DFT results

- Sn4 Te5 (space group No. 164): r2SCAN+rVV10 elastic constant (C11) 62.4 GPa, elastic constant (C12) 23.9 GPa, elastic constant (C13) 27.8 GPa, elastic constant (C33) 42.0 GPa, elastic constant (C44) 10.5 GPa, elastic constant (C14) -5.5 GPa
- F5 Mn1 Sr1 (space group No. 15): r2SCAN+U (remark: elastically unstable) elastic constant (C44) -8.4 GPa, elastic constant (C55) 42.3 GPa, elastic constant (C66) 17.4 GPa, elastic constant (C15) 3.5 GPa, elastic constant (C25) -0.5 GPa, elastic constant (C35) -8.1 GPa
- Ba1 Bi3 Pt1 (space group No. 31): r2SCAN+rVV10 elastic constant (C11) 86.8 GPa, elastic constant (C12) 42.1 GPa, elastic constant (C13) 43.8 GPa, elastic constant (C22) 71.2 GPa, elastic constant (C23) 48.5 GPa, elastic constant (C33) 93.2 GPa
- beta-CoSO4: r2SCAN+U elastic constant (C44) 43.5 GPa, elastic constant (C55) 48.2 GPa, elastic constant (C66) 48.7 GPa
- Ba1 Ga2 S6 Sn1 (space group No. 15): r2SCAN+rVV10 elastic constant (C11) 84.4 GPa, elastic constant (C12) 34.5 GPa, elastic constant (C13) 36.6 GPa, elastic constant (C22) 82.9 GPa, elastic constant (C23) 38.8 GPa, elastic constant (C33) 87.9 GPa
- F4 Pt1 (space group No. 43): DFT (r2SCAN) elastic constant (C44) 21.2 GPa, elastic constant (C55) 14.4 GPa, elastic constant (C66) 41.0 GPa
- Au3 La1 Pt2 (space group No. 44): DFT (r2SCAN) elastic constant (C11) 214 GPa, elastic constant (C12) 98.0 GPa, elastic constant (C13) 135 GPa, elastic constant (C22) 220 GPa, elastic constant (C23) 116 GPa, elastic constant (C33) 198 GPa
- Sc4HfP5 (space group Immm): DFT (r2SCAN) elastic constant (C11) 211 GPa, elastic constant (C12) 40.3 GPa, elastic constant (C13) 83.5 GPa, elastic constant (C22) 260 GPa, elastic constant (C23) 40.0 GPa, elastic constant (C33) 210 GPa
- MgSnSe2 (space group R-3m): DFT (r2SCAN) elastic constant (C11) 96.3 GPa, elastic constant (C12) 37.4 GPa, elastic constant (C13) 42.1 GPa, elastic constant (C33) 97.1 GPa, elastic constant (C44) 38.4 GPa, elastic constant (C14) 7.6 GPa
- Ag1 As2 Ba1 (space group No. 63): r2SCAN+rVV10 elastic constant (C44) 25.7 GPa, elastic constant (C55) 16.4 GPa, elastic constant (C66) 32.7 GPa
- In1 N1 Sr2 Zn1 (space group No. 11): r2SCAN+rVV10 elastic constant (C46) -3.6 GPa
- Sr2Al3Ge (space group P-6m2): DFT (r2SCAN) elastic constant (C11) 108 GPa, elastic constant (C12) 43.2 GPa, elastic constant (C13) 14.4 GPa, elastic constant (C33) 72.9 GPa, elastic constant (C44) 29.4 GPa
- Mo1 O7 P2 (space group No. 4): r2SCAN+U elastic constant (C44) 78.6 GPa, elastic constant (C55) 26.0 GPa, elastic constant (C66) 66.9 GPa, elastic constant (C15) -16.5 GPa, elastic constant (C25) -31.8 GPa, elastic constant (C35) -17.2 GPa
- Bi2 I1 Te1 (space group No. 166): r2SCAN+rVV10 elastic constant (C11) 53.8 GPa, elastic constant (C12) 16.3 GPa, elastic constant (C13) 14.4 GPa, elastic constant (C33) 22.0 GPa, elastic constant (C44) 10.6 GPa, elastic constant (C14) -6.6 GPa
- Al1 Ca2 Sc1 Se5 (space group No. 36): DFT (r2SCAN) elastic constant (C11) 111 GPa, elastic constant (C12) 25.9 GPa, elastic constant (C13) 20.8 GPa, elastic constant (C22) 74.4 GPa, elastic constant (C23) 39.3 GPa, elastic constant (C33) 55.2 GPa
- MnSb2Se4 (space group C2/m): r2SCAN+rVV10 elastic constant (C44) 2.6 GPa, elastic constant (C55) 15.4 GPa, elastic constant (C66) 32.9 GPa, elastic constant (C15) -3.4 GPa, elastic constant (C25) 0.1 GPa, elastic constant (C35) -0.4 GPa